r2SCAN+rVV10 predicts that the band of the antisymmetric deformation of GeH3 bonded to Si (2 modes per cell) at the reacting site after the step GeH4(g) → GeH3* + H* (at the two atoms of one dimer (bare Si and bare Si)) on clean Si0.75Ge0.25(001)-2×1 (2.4 nm² cell) (remark: not checked against measurements; this method's intensities are noisy on Si and Ge, and weak ones by twofold or more; the product may have lower forms) has an integrated IR absorption intensity per cell, polarised along the surface normal of 1.7 km/mol.
HSE06 (partly with r2SCAN force constants) + T-matrix and Boltzmann transport gives Pt on Ga's site in wurtzite GaN in P63mc (neutral, 3 unpaired electrons, 1e20 defects/cm³) (remark: the same calculation in r2SCAN missed its lab check; leaves out scattering by the defect's spin or reorientation) a mean defect-induced phonon scattering rate at 1 THz of 0.28 ns⁻¹, a mean defect-induced phonon scattering rate at 1.5 THz of 3.3 ns⁻¹, a mean defect-induced phonon scattering rate at 2 THz of 85 ns⁻¹, a mean defect-induced phonon scattering rate at 3 THz of 59 ns⁻¹, a mean defect-induced phonon scattering rate at 4 THz of 33 ns⁻¹ and a mean defect-induced phonon scattering rate at 6 THz of 50 ns⁻¹.